Simulation summary

compound, symmetry, system, method, remark, energy measured from that of the P6/mmm ordering with an unlike-pair fraction of 60% [meV atom⁻¹]
hexagonal Ru3GaGe2, P6/mmm, P6/mmm order with 30% unlike pairs, PET-OMAD-S (machine-learned potential), doubtful: a label or description may not fit the structure that was computed, 73.25